Computed values

[r2SCAN] Y3Ir2CuAl3 in P-62m: density = 7.784 g/cm³, mean distance to the nearest neighbour = 2.725 Å, lattice constant a = 6.940 Å, lattice constant c = 4.070 Å, mean distance from the Ir site to its 9 nearest neighbours = 2.845 Å
[HSE12s] CuInSiO4 in Imma: calculated smallest direct gap = 1.873 eV
[PBEsol] NbCoNiSi2 in I-4m2: calculated band gap = 0.0 eV
[r2SCAN] Rb2AgAlBr6 in Fm-3m, on the lattice of Rb2AgAlCl6: mean distance to the nearest neighbour = 2.669 Å, mean distance from the Br site to its first shell of neighbours = 2.417 Å
[PBEsol] NaScIn2Cl6 in R3: elastic constant C33 = 16.24 GPa, elastic constant C44 = 8.88 GPa, Poisson's ratio (Hill average) = 0.351, longitudinal speed of sound in a polycrystal = 2.860 km/s, transverse speed of sound in a polycrystal = 1.370 km/s, elastic Debye temperature = 153.4 K
[r2SCAN+D3(BJ)] sphalerite ZnSe: calculated band gap = 2.0 eV [lab value: band gap = 2.7 eV (bulk)]
[BEEF-vdW] Zr2CN in I41/amd, at the lattice parameters of Ti2CN: density of states within about 0.2 eV of the Fermi level = 0.203 states/eV per atom
[PET-OMat-S (machine-learned potential)] FeRuRh10 in C2/m (remark: not the ground state): transverse speed of sound in a polycrystal = 3.480 km/s, elastic Debye temperature = 478.0 K